bare GaN(10-10), surface Ga atom (bonded to 4 N, and to Hf of the adsorbate; 1.2 Å below the adsorbate-free surface's top heavy atom) beside the adsorbed product of the step HfCl4 → HfCl3* + Cl*, coverage 1.01 per nm²
functional: r²SCAN ΔSCF on r²SCAN+rVV10 geometries
remark: its lab check passed, but had no case like this; its calibration, in a metal, may not carry over; the product may have lower forms
Ga 2p3/2 XPS binding energy referred to the vacuum level of the surface before adsorption and calibrated to a single measured peak: 1122.08 eV

clean amorphous InGaZnO$_4$, surface Ga atom (bonded to 4 O, and to S of the adsorbate; 1.7 Å below the adsorbate-free surface's top heavy atom) beside intact adsorbed H2S, adsorption density 0.86 nm⁻²
functional: r²SCAN ΔSCF on r²SCAN+rVV10 geometries
remark: its lab check passed, but had no case like this; one small patch, and a learned potential made the glass; its calibration, in a metal, may not carry over; at best metastable, as a reacted form is lower
Ga 2p3/2 XPS binding energy referred to the vacuum level of the surface before adsorption and calibrated to a single measured peak: 1122.86 eV